ZrSi2 (zirconium disilicide) (Cmcm, #63), randomly distributed Zr vacancies, 2.9 per 100 lattice sites, or 9% of the Zr sites by DFT-PBEsol => atomic RMSD from ideal lattice sites 0.11 Å, largest principal strain against the perfect crystal at equal volume (in any cell, uncertain by up to 2 points) 0.6 %
Si0.5Ge0.5(100)-(2×1):H with one H per dimer atom, C atom (in CO; bonded to O, and to Si and Ge of the surface) of reacted CO (inserted into a surface Ge-Si bond), coverage 0.82 per nm² by r2SCAN ΔSCF on r2SCAN+rVV10 geometries (remark: not checked against measurements; one random arrangement of the alloy; other products may be lower) => initial-state part of BE(C 1s) − BE(1s of O-bonded C in CO gas) -0.38 eV
4H-carborundum (P63mc, #186), antisite C on the Si sublattice complexed with a vacant Si site, 4H polytype, charge -3, spin 1/2, on the hexagonal site of Si and the quasi-cubic site of Si, about Cs symmetry, nucleus: C with 1 C at 1.69 Å and 3 Si at 1.92 to 1.95 Å, 2.74 Å from the atom with the most spin by DFT-HSE06 => A_iso(¹³C) 24.0 MHz, anisotropic ¹³C HFC A_aniso (A∥ = A_iso + 2A_aniso) 4.41 MHz, integrated spin magnetization in the atom's Voronoi volume 0.041 electrons, site-projected net spin of s character (PAW sphere) 0.004 electrons, l = 1 component of the spin population in the atom's PAW sphere 0.024 electrons
CH2NH2_ads on molybdenum (110) by r2SCAN+rVV10//rev-vdW-DF2 (remark: the same calculation in rev-vdW-DF2 missed its lab check) => formation energy relative to CH4(g), NH3(g) and H2(g) -0.09 eV
ZrO2(-111) (monoclinic, clean surface), ordered monolayer of the alcohol C18H38O (R-OH → RO* + H*, R = octadecyl, H* on a surface anion), 2.25 molecules per nm², 1 per cell by rev-vdW-DF2 (remark: this kind of calculation missed its lab check; such changes were mostly too negative) => Φ_coated − Φ_uncoated (step in E_vac at zero band bending) -0.55 eV
InGaZnO4 (indium gallium zinc oxide) (P2/m, #10), F atom occupying an O lattice site complexed with a Li atom occupying a Zn lattice site, Ga and Zn ordered in rows, charge +2, spin 1, on the O site with 3 In and 1 Zn at a mean 2.12 Å, about C1 symmetry, nucleus: O with 2 Ga at 1.86 to 2.11 Å and 2 Zn at 2.04 to 2.05 Å, 2.65 Å from the atom with the most spin by DD-PBE0 on HSE06 geometries => ¹⁷O isotropic hyperfine coupling constant -2.54 MHz, oxygen-17 anisotropic hyperfine constant b, defined by A∥ = a + 2b -4.98 MHz, CQ(¹⁷O) -2.84 MHz, integrated spin magnetization in the atom's Voronoi volume 0.053 electrons
vacant O site in amorphous Ga–Zn oxide (Ga:Zn = 1:1), 162-atom sample no. 6, Fermi level at the conduction band minimum, against ½O2 by DFT-HSE06 (remark: a learned potential made the glass; not checked against measurements) => formation energy at the most stable site in charge state +2 3.45 eV, formation energy at the most stable site in charge state 0 2.77 eV
baddeleyite-type hafnium(IV) oxide, S atom occupying an O lattice site complexed with interstitial H, charge +3, at a 3-fold site of O, C1 symmetry, local vibrational mode: the 2nd highest of 2, a bend or wag of H across its bond to O by DFT-r2SCAN => mode kinetic energy fraction on the defect H 0.88, fractional contribution to the kinetic energy of the mode from one oxygen atom located 0.98 Å from the defect hydrogen 0.06
S at the Σ13 (320)[001] symmetric tilt grain boundary in fcc Cu, substituting on the most open Cu site, one solute atom per 0.69 nm² by DFT-r2SCAN (remark: this method missed its lab check) => segregation energy ΔE_seg from a bulk Cu substitutional site (negative if bound) -0.37 eV
unsupported 6-cation-layer HfO2 (101) slab cleaved from the tetragonal P42/nmc phase, indexed on a 3.6 × 3.6 × 5.2 Å cell, bare, doped with 1 Ba for Hf and 1 O vacancy per 45 Å² cell, dopants in the middle layers by r2SCAN+rVV10 (remark: not checked against measurements; includes the doped film's leaving its phase; the k-mesh can miss a band edge) => depth of the valence band maximum below the higher of the two surface vacuum levels 6.52 eV, lower of the two faces' vacuum levels minus the valence band edge energy 6.40 eV, electron affinity (EA) at the higher-vacuum-level face 2.27 eV, EA (lower-vacuum-level face) 2.16 eV, theoretical band gap (counting any surface states) 4.25 eV
one Zn atom on free-standing monolayer 1H-WSe2 with one Se vacancy in the upper face by RPBE on r2SCAN+rVV10 geometries (remark: the same calculation in r2SCAN+rVV10 missed its lab check) => E_bind at the most favourable binding site, free-atom reference, positive when bound -0.25 eV, ΔETS for atom permeation, referenced to the gas-phase atom 4.53 eV, energy change from an adatom on the pristine sheet to the most stable site 0.12 eV, transition-state energy for passing through the sheet, relative to an adatom on the pristine sheet 4.40 eV
SiHN(CH3)2* → N(CH3)2* + SiH* on Si-terminated TaSi2(10-12) by rev-vdW-DF2 (remark: this method missed its lab check) => barrier height from the adsorbed reactant to the transition state 0.30 eV
gaseous Ru(OH)3⁺, triplet, cation of: trihydroxoruthenium by ωB97X-D3(BJ) => Ru partial atomic charge (Hirshfeld) 0.96 e, minimum q_Hirshfeld among the OH ligands 0.00 e, max q_Hirshfeld(OH ligand) 0.02 e, Hirshfeld Nα − Nβ for the Ru atom 1.61, minimum Hirshfeld spin population on an OH ligand 0.10, highest net Hirshfeld spin carried by any one hydroxo (OH) group 0.14
Be-Hf co-doped wurtzite AlN with 16.7% Be and 16.7% Hf on the cation sites, stress-free, one quasi-random Al32Be8Hf8N48 cell, lowest unconstrained path found for polarization reversal in 48 formula units by HSE06 on r2SCAN+rVV10 geometries (remark: not checked against measurements) => energy barrier to polarisation reversal, ΔEb 37.3 meV per formula unit
one added water molecule (whole or as two hydroxyls) in amorphous In-Zn oxide (In:Zn = 2:1), at a site beside a void where it rests at charge 0 as two hydroxyls, with O bonded to Zn at 2.00 Å, In at 2.17 Å, In at 2.56 Å, and O bonded to Zn at 1.93 Å, Zn at 1.98 Å, In at 2.55 Å, Fermi level at the conduction band minimum, against water vapour by DFT-HSE06 (remark: a learned potential made the glass; not checked against measurements, and a related check on crystals missed; without dispersion; one site in one model) => E_form, charge state 0 -1.16 eV
an isolated pair of neutral Y and I atoms, lowest electronic state found, relative to the separate atoms by scalar-relativistic Hartree-Fock (remark: not checked against measurements) => energy relative to the separated atoms at R = 2.4 Å -1.619 eV
the reaction MoO(OH)Cl2* + H* → MoOCl2* + H2O* on Si-terminated hexagonal MoSi2(10-11) by harmonic transition-state theory on rev-vdW-DF2 (remark: this method missed its lab check on barriers) => log₁₀(k1/s⁻¹), forward step, per site with θ = 1 for each adsorbed reactant, T = 200 °C -3.4, log₁₀(k1/s⁻¹), forward step, per site with θ = 1 for each adsorbed reactant, T = 300 °C -0.5, log₁₀(k1/s⁻¹), forward step, per site with θ = 1 for each adsorbed reactant, T = 400 °C 1.5, common logarithm of the rate constant of the back reaction in s⁻¹ per site, at 300 °C and unit coverages 2.4
single gas-phase pair of neutral S and Kr atoms, lowest electronic state found, relative to the separate atoms by scalar-relativistic ωB97M-V (remark: not checked against measurements) => energy relative to the separated atoms at R = 3 Å 0.089 eV, energy relative to the separated atoms at R = 3.25 Å 0.011 eV
gas-phase reaction Co(EtCp)2 → Co(EtCp)(CH3) + cyclo[C(CH2)CHCHCHCH] by transition-state theory on ωB97M-V//PBE0-D3(BJ) with Lindemann falloff (remark: this method missed its lab check on main-group rates; a ground state's spin is unsure; a bond opens before this saddle, over an unknown barrier; the products need a change of spin) => upper bound on the rate constant as log10(k/s⁻¹), 300 °C, 100 Pa N2 -10.4
gaseous IrCl2(OH), name: dichloro(hydroxo)iridium by r2SCAN-D4//ωB97X-D3(BJ) (remark: not checked against measurements; a ground state's spin is unsure) => VIE 8.84 eV, adiabatic ionization energy 8.74 eV, vertical EA 1.97 eV, AEA 2.74 eV
step Al(acac)(CH3)_ads → Al(CH3)_ads + acac_ads on the Al/Co-terminated CoAl(110) slab, acac: acetylacetonate by optB88-vdW//rev-vdW-DF2 (remark: the same calculation in rev-vdW-DF2 missed its lab check; the program warned about an electronic state; the saddle has no imaginary mode on a rigid slab; DFT didn't follow the whole path) => barrier height from the adsorbed reactant to the transition state 0.91 eV
gas-phase dissociative ionization e⁻ + ZrF4(py) → ZrF3(py) + F⁺ + 2 e⁻, py: pyridine by ωB97M-V//ωB97X-D3(BJ) (remark: not checked against measurements) => thermodynamic threshold (T = 0 K) 24.05 eV
HfO2 in the tetragonal P42/nmc structure with Er replacing 6.25% of the cations, charge-balanced by vacancies on 1.56% of the O sites, stress-free, one quasi-random Hf30Er2O63 cell by r2SCAN+rVV10 => volume per cation site 33.06 Å3
aqueous cleavage of the Si-H bond of Si(AsH2)(SiH3)(OH)-H (a cluster model of silicon with arsenic) by water, 3 further explicit waters, in pure water, associative path by ωB97M-V/SMD//B3LYP-D4 (remark: this method missed its lab check) => activation free energy at 25 °C (largest rise from the reactants or any earlier minimum) 101.5 kJ mol⁻¹, log10 of the per-bond transition state theory rate in s⁻¹ at 25 °C in pure H2O -5.0
the reaction BH2* → BH* + H* on W(110) by harmonic transition-state theory on RPBE//rev-vdW-DF2 => lg(k_fwd/s⁻¹) at 200 °C 9.9, lg(k_fwd/s⁻¹) at 300 °C 10.5, lg(k_fwd/s⁻¹) at 400 °C 10.9, common logarithm of the rate constant of the back reaction in s⁻¹ per site, at 300 °C and unit coverages 9.5
Cl_i in the Ru(0001)/a-SiO2/Ru(0001) stack with 1.1 excess O per nm², 1.9 Å from the electrode's outer plane at interface 1, 10.5×10¹³ per cm² by DFT-r2SCAN (remark: one site in one model; not checked against measurements) => defect formation energy, EF set by the metal electrode, μ from the total energy of the Cl2 molecule -2.76 eV
stack of 3 H-MoTe2 monolayers arranged as AbA CaC AbA, sites lettered from the bottom, anions in capitals by r2SCAN+rVV10 => lattice constant set equal to that of the freestanding monolayer 3.536 Å
Cl/Si(100)-(2×1) (1 ML, one Cl per dimer atom), C atom (in CH3; bonded to 3 H, and to Si of the surface) of reacted AlMe3 (split into C2H6AlCl (with Cl from the slab, with no bond to the surface) and CH3 (on Si)), coverage 0.85 per nm² by r2SCAN ΔSCF on r2SCAN+rVV10 geometries (remark: not checked against measurements; other products may be lower) => shift in C 1s binding energy from that of C bonded to 3 H and Al in gaseous trimethylaluminum (TMA) -0.05 eV, C 1s core-level shift in the initial-state approximation, referenced to C bonded to 3 H and Al in gaseous Al(CH3)3 2.04 eV, final-state (screening) part of the C 1s shift (relative to C bonded to 3 H and Al in gaseous AlMe3) -2.09 eV
gaseous SeMe(CF3), name: methyl(trifluoromethyl)selenium by PBE0-D3(BJ)//ωB97X-D3(BJ) => VIE 9.35 eV
quartz (silicon(IV) oxide) (P3221, #154), B atom occupying a Si lattice site complexed with a Mg atom occupying a Si lattice site, charge 0, C1 symmetry, local vibrational mode: the 4th highest of 4, in a phonon gap by DFT-r2SCAN (remark: its lab check passed, but had no case like this; may lie within the host's longitudinal optical band) => ¹¹B→¹⁰B isotope shift of the harmonic frequency for the defect's B atom 6.0 cm^-1
Si–N bond cleavage by F⁻ in the silicon nitride cluster model Si(NH2)2F-NHSiH3 in aqueous solution, 6 further explicit waters, etchant at 1 mol/L, associative path by LC-ωPBE-D3(BJ)/SMD//B3LYP-D4 (remark: this method missed its lab check) => Gibbs energy change ΔG for forming the prereaction complex from the separated reactants at 25 °C 9.8 kJ mol⁻¹, ΔG‡(TS1) vs. separated reactants (Si–O formation, 25 °C) 41.6 kJ mol⁻¹, Gibbs energy change from the separated reactants to the first intermediate (adduct) at 25 °C 33.3 kJ mol⁻¹, Gibbs free energy of TS2 (2 H transfers) relative to the separated reactants at 25 °C 47.1 kJ mol⁻¹, second-intermediate free energy referenced to the free reactants (adduct, 25 °C) 39.7 kJ mol⁻¹, ΔG(TS3, H transfer) vs. separated reactants at 25 °C 42.5 kJ mol⁻¹
single gas-phase pair of neutral Y and Ru atoms, lowest electronic state found, relative to the separate atoms by scalar-relativistic LDA (remark: not checked against measurements) => energy relative to the separated atoms at R = 1.3 Å 34.10 eV, energy relative to the separated atoms at R = 1.4 Å 17.23 eV, energy relative to the separated atoms at R = 1.5 Å 6.795 eV, energy relative to the separated atoms at R = 1.6 Å 0.502 eV, energy relative to the separated atoms at R = 1.8 Å -5.025 eV, energy relative to the separated atoms at R = 2 Å -6.066 eV